Relaxed structures from a DFT study of SiOC(CH3)(CHC(CH3)(O)) adsorbed on Sc/Si-terminated ScSi(010) (axes c < a < b)

They can include metastable forms and reference structures, such as a clean host or a free molecule. Learned potentials proposed many of the starting structures, and made any amorphous part.

A slab (C5H7O2Sc32Si33), relaxed in rev-vdW-DF2 with the first 32 atoms held:
79
Lattice="10.8048 0 0 -0.896 10.7675 0 0 0 25" pbc="T T F"
Sc 0.619 0.673 6
Sc 6.022 0.673 6
Sc 3.096 3.365 6
Sc 8.499 3.365 6
Sc 0.171 6.057 6
Sc 5.574 6.057 6
Sc 2.648 8.749 6
Sc 8.051 8.749 6
Si 3.321 0.673 6.562
Si 8.723 0.673 6.562
Si 0.395 3.365 6.562
Si 5.798 3.365 6.562
Si 2.873 6.057 6.562
Si 8.275 6.057 6.562
Si -0.053 8.749 6.562
Si 5.35 8.749 6.562
Si 4.559 2.019 8.182
Si 9.961 2.019 8.182
Si 1.634 4.711 8.182
Si 7.036 4.711 8.182
Si 4.111 7.403 8.182
Si 9.514 7.403 8.182
Si 1.186 10.095 8.182
Si 6.588 10.095 8.182
Sc 1.858 2.019 8.744
Sc 7.26 2.019 8.744
Sc 4.335 4.711 8.744
Sc 9.738 4.711 8.744
Sc 1.41 7.403 8.744
Sc 6.812 7.403 8.744
Sc 3.887 10.095 8.744
Sc 9.289 10.095 8.744
Sc 4.567 1.995 10.936
Sc 9.985 2.027 10.946
Sc 7.04 4.726 10.938
Sc 4.093 7.391 10.92
Sc 9.513 7.406 10.932
Sc 1.181 10.091 10.921
Sc 6.601 10.123 10.928
Sc 1.625 4.691 10.962
Si 1.886 2.007 11.546
Si 7.274 2.036 11.492
Si 4.304 4.66 11.485
Si 9.737 4.722 11.532
Si 1.389 7.375 11.462
Si 6.835 7.455 11.472
Si 3.899 10.092 11.508
Si 9.293 10.1 11.507
Si 5.563 6.066 12.898
Si 2.593 8.73 12.981
Si 6.07 0.669 13.095
Si 0.648 0.669 13.185
Si 3.102 3.351 13.202
Si 8.508 3.373 13.173
Si 0.199 6.059 13.175
Si 8.035 8.771 13.163
Sc 8.738 0.684 13.588
Sc 0.397 3.366 13.611
Sc 5.803 3.381 13.649
Sc -0.06 8.748 13.577
Sc 8.223 6.09 13.699
Sc 5.221 8.665 13.742
Sc 3.415 0.555 13.84
Sc 3.062 6.209 13.915
Si 5.855 5.699 15.193
C 3.814 7.621 15.611
O 3.19 10.618 15.618
H 1.704 6.895 15.684
O 4.325 6.275 15.877
H 1.955 8.614 16.113
C 4.642 8.739 16.101
C 4.302 10.091 16.119
H 6.285 1.177 16.208
C 2.404 7.613 16.182
H 5.569 8.47 16.617
C 6.079 0.303 16.849
H 2.441 7.298 17.24
H 6.132 10.619 17.17
H 5.545 0.675 17.739

A slab (C5H7O2Sc32Si33), relaxed in rev-vdW-DF2 with the first 32 atoms held:
79
Lattice="10.8048 0 0 -0.896 10.7675 0 0 0 25" pbc="T T F"
Sc 0.619 0.673 6
Sc 6.022 0.673 6
Sc 3.096 3.365 6
Sc 8.499 3.365 6
Sc 0.171 6.057 6
Sc 5.574 6.057 6
Sc 2.648 8.749 6
Sc 8.051 8.749 6
Si 3.321 0.673 6.562
Si 8.723 0.673 6.562
Si 0.395 3.365 6.562
Si 5.798 3.365 6.562
Si 2.873 6.057 6.562
Si 8.275 6.057 6.562
Si -0.053 8.749 6.562
Si 5.35 8.749 6.562
Si 4.559 2.019 8.182
Si 9.961 2.019 8.182
Si 1.634 4.711 8.182
Si 7.036 4.711 8.182
Si 4.111 7.403 8.182
Si 9.514 7.403 8.182
Si 1.186 10.095 8.182
Si 6.588 10.095 8.182
Sc 1.858 2.019 8.744
Sc 7.26 2.019 8.744
Sc 4.335 4.711 8.744
Sc 9.738 4.711 8.744
Sc 1.41 7.403 8.744
Sc 6.812 7.403 8.744
Sc 3.887 10.095 8.744
Sc 9.289 10.095 8.744
Sc 4.543 2.01 10.945
Sc 9.982 2.018 10.917
Sc 1.664 4.711 10.936
Sc 7.035 4.733 10.925
Sc 4.106 7.379 10.935
Sc 9.495 7.428 10.956
Sc 1.163 10.102 10.95
Sc 6.582 10.079 10.956
Si 9.781 4.749 11.444
Si 1.862 2.019 11.543
Si 7.237 1.99 11.456
Si 4.353 4.696 11.512
Si 1.402 7.41 11.498
Si 6.814 7.402 11.542
Si 3.864 10.073 11.454
Si 9.271 10.116 11.549
Si 8.506 3.392 12.887
Si 5.99 0.62 13.028
Si 3.112 3.39 13.133
Si 0.162 6.072 13.147
Si 2.643 8.76 13.146
Si 0.598 0.689 13.173
Si 5.567 6.032 13.17
Si 8.045 8.77 13.212
Sc 0.358 3.393 13.642
Sc 2.858 6.065 13.587
Sc -0.049 8.747 13.609
Sc 5.33 8.749 13.594
Sc 5.897 3.291 13.733
Sc 8.263 5.966 13.7
Sc 3.382 0.706 13.788
Sc 8.626 0.878 13.833
Si 8.921 3.613 15.225
O 3.966 1.256 15.627
C 6.96 1.556 15.578
O 8.324 1.959 15.735
H 6.66 10.203 15.662
H 4.903 10.538 15.931
C 6.82 0.142 16.111
C 4.588 2.303 16.141
C 5.964 2.512 16.062
H 2.842 3.54 16.301
H 6.351 3.403 16.568
C 3.713 3.252 16.913
H 7.011 0.128 17.201
H 4.256 4.152 17.233
H 3.324 2.736 17.807

A slab (C5H7O2Sc32Si33), relaxed in rev-vdW-DF2 with the first 32 atoms held:
79
Lattice="10.8048 0 0 -0.896 10.7675 0 0 0 25" pbc="T T F"
Sc 0.619 0.673 6
Sc 6.022 0.673 6
Sc 3.096 3.365 6
Sc 8.499 3.365 6
Sc 0.171 6.057 6
Sc 5.574 6.057 6
Sc 2.648 8.749 6
Sc 8.051 8.749 6
Si 3.321 0.673 6.562
Si 8.723 0.673 6.562
Si 0.395 3.365 6.562
Si 5.798 3.365 6.562
Si 2.873 6.057 6.562
Si 8.275 6.057 6.562
Si -0.053 8.749 6.562
Si 5.35 8.749 6.562
Si 4.559 2.019 8.182
Si 9.961 2.019 8.182
Si 1.634 4.711 8.182
Si 7.036 4.711 8.182
Si 4.111 7.403 8.182
Si 9.514 7.403 8.182
Si 1.186 10.095 8.182
Si 6.588 10.095 8.182
Sc 1.858 2.019 8.744
Sc 7.26 2.019 8.744
Sc 4.335 4.711 8.744
Sc 9.738 4.711 8.744
Sc 1.41 7.403 8.744
Sc 6.812 7.403 8.744
Sc 3.887 10.095 8.744
Sc 9.289 10.095 8.744
Sc 4.591 2.028 10.944
Sc 9.952 2.015 10.917
Sc 1.637 4.744 10.939
Sc 7.042 4.695 10.945
Sc 4.107 7.407 10.94
Sc 1.188 10.093 10.92
Sc 6.56 10.084 10.941
Sc 9.511 7.374 10.951
Si 1.899 2.078 11.445
Si 9.231 10.04 11.438
Si 7.271 1.998 11.539
Si 4.336 4.711 11.513
Si 9.754 4.699 11.533
Si 1.389 7.407 11.539
Si 6.811 7.399 11.508
Si 3.883 10.114 11.489
Si 0.59 0.687 12.804
Si 2.672 8.768 13.028
Si 5.593 6.039 13.136
Si 5.997 0.651 13.195
Si 8.518 3.344 13.193
Si 3.12 3.359 13.16
Si 0.161 6.063 13.178
Si 8.057 8.721 13.171
Sc 5.813 3.353 13.603
Sc 8.274 6.039 13.6
Sc 3.172 0.616 13.745
Sc 8.782 0.631 13.672
Sc 0.439 3.304 13.671
Sc 5.313 8.719 13.668
Sc 2.89 6.088 13.79
Sc 0.066 8.934 13.895
Si 0.432 0.861 15.128
O 0.999 10.527 15.327
O 3.058 6.812 15.6
H 5.526 7.682 15.949
C 1.137 9.102 15.888
C 3.381 7.951 16.213
C 2.536 9.012 16.349
H 9.861 8.979 16.586
C 4.796 7.995 16.735
H 2.93 9.885 16.891
C 0.093 8.889 16.965
H 5.071 8.985 17.124
H 0.217 7.869 17.359
H 4.946 7.246 17.53
H 0.193 9.601 17.81

A slab (C5H7O2Sc32Si33), relaxed in rev-vdW-DF2 with the first 32 atoms held:
79
Lattice="10.8048 0 0 -0.896 10.7675 0 0 0 25" pbc="T T F"
Sc 0.619 0.673 6
Sc 6.022 0.673 6
Sc 3.096 3.365 6
Sc 8.499 3.365 6
Sc 0.171 6.057 6
Sc 5.574 6.057 6
Sc 2.648 8.749 6
Sc 8.051 8.749 6
Si 3.321 0.673 6.562
Si 8.723 0.673 6.562
Si 0.395 3.365 6.562
Si 5.798 3.365 6.562
Si 2.873 6.057 6.562
Si 8.275 6.057 6.562
Si -0.053 8.749 6.562
Si 5.35 8.749 6.562
Si 4.559 2.019 8.182
Si 9.961 2.019 8.182
Si 1.634 4.711 8.182
Si 7.036 4.711 8.182
Si 4.111 7.403 8.182
Si 9.514 7.403 8.182
Si 1.186 10.095 8.182
Si 6.588 10.095 8.182
Sc 1.858 2.019 8.744
Sc 7.26 2.019 8.744
Sc 4.335 4.711 8.744
Sc 9.738 4.711 8.744
Sc 1.41 7.403 8.744
Sc 6.812 7.403 8.744
Sc 3.887 10.095 8.744
Sc 9.289 10.095 8.744
Sc 4.548 2.035 10.905
Sc 1.625 4.705 10.919
Sc 7.066 4.726 10.949
Sc 9.53 7.372 10.944
Sc 6.584 10.103 10.943
Sc 9.926 1.993 10.954
Sc 4.126 7.447 10.951
Sc 1.183 10.062 10.955
Si 1.79 1.959 11.443
Si 7.262 2.059 11.461
Si 4.376 4.782 11.462
Si 1.439 7.386 11.542
Si 6.81 7.402 11.501
Si 3.855 10.099 11.517
Si 9.294 10.085 11.511
Si 9.748 4.672 11.552
Si 3.057 3.377 12.807
Si 6.001 0.756 12.939
Si 8.102 8.685 13.084
Si 0.6 0.632 13.19
Si 8.462 3.305 13.218
Si 0.202 6.021 13.203
Si 5.6 6.105 13.191
Si 2.677 8.755 13.199
Sc 8.298 6.026 13.606
Sc -0.037 8.714 13.604
Sc 0.447 3.31 13.683
Sc 5.631 3.322 13.749
Sc 2.926 5.993 13.684
Sc 8.573 0.523 13.758
Sc 5.447 8.954 13.794
Sc 3.447 0.821 13.874
Si 2.934 3.513 15.136
O 4.375 2.362 15.296
O 6.365 10.177 15.265
C 4.522 0.876 15.847
H 2.356 0.692 16.214
C 6.99 0.252 16.291
C 5.81 0.873 16.558
H 9.047 0.868 16.588
C 3.331 0.637 16.748
C 8.196 0.463 17.173
H 2.519 10.392 17.169
H 5.832 1.496 17.468
H 3.262 1.365 17.584
H 7.642 10.27 17.589
H 7.994 1.163 17.993

A slab (C5H7O2Sc32Si33), relaxed in rev-vdW-DF2 with the first 32 atoms held:
79
Lattice="10.8048 0 0 -0.896 10.7675 0 0 0 25" pbc="T T F"
Sc 0.619 0.673 6
Sc 6.022 0.673 6
Sc 3.096 3.365 6
Sc 8.499 3.365 6
Sc 0.171 6.057 6
Sc 5.574 6.057 6
Sc 2.648 8.749 6
Sc 8.051 8.749 6
Si 3.321 0.673 6.562
Si 8.723 0.673 6.562
Si 0.395 3.365 6.562
Si 5.798 3.365 6.562
Si 2.873 6.057 6.562
Si 8.275 6.057 6.562
Si -0.053 8.749 6.562
Si 5.35 8.749 6.562
Si 4.559 2.019 8.182
Si 9.961 2.019 8.182
Si 1.634 4.711 8.182
Si 7.036 4.711 8.182
Si 4.111 7.403 8.182
Si 9.514 7.403 8.182
Si 1.186 10.095 8.182
Si 6.588 10.095 8.182
Sc 1.858 2.019 8.744
Sc 7.26 2.019 8.744
Sc 4.335 4.711 8.744
Sc 9.738 4.711 8.744
Sc 1.41 7.403 8.744
Sc 6.812 7.403 8.744
Sc 3.887 10.095 8.744
Sc 9.289 10.095 8.744
Sc 4.583 2.048 10.938
Sc 9.97 2.016 10.942
Sc 1.637 4.727 10.946
Sc 7.038 4.717 10.949
Sc 4.112 7.406 10.922
Sc 1.182 10.094 10.902
Sc 6.572 10.089 10.941
Sc 9.504 7.384 10.957
Si 7.271 2.018 11.517
Si 1.905 2.066 11.488
Si 4.328 4.725 11.516
Si 9.752 4.705 11.537
Si 1.384 7.387 11.467
Si 6.809 7.416 11.534
Si 3.897 10.129 11.464
Si 9.252 10.051 11.478
Si 0.625 0.66 12.899
Si 2.649 8.758 12.907
Si 5.999 0.672 13.147
Si 5.575 6.056 13.147
Si 3.112 3.397 13.19
Si 8.51 3.362 13.187
Si 0.177 6.088 13.185
Si 8.057 8.734 13.194
Sc 5.81 3.368 13.59
Sc 8.276 6.049 13.608
Sc 3.236 0.584 13.702
Sc 8.731 0.656 13.653
Sc 0.427 3.306 13.706
Sc 2.869 6.16 13.701
Sc 5.234 8.737 13.798
Sc 0.138 8.945 13.906
Si 0.196 0.816 15.199
O 4.243 8.485 15.544
C 1.533 9.905 15.618
H 3.095 1.256 15.822
H 3.877 5.843 15.756
O 0.092 10.083 15.824
C 3.117 7.903 15.952
C 1.879 8.525 15.998
C 3.27 0.229 16.243
H 3.442 10.738 16.162
H 1.062 7.935 16.432
C 3.278 6.487 16.456
H 2.318 6.001 16.683
H 3.028 0.357 17.314
H 3.902 6.473 17.366
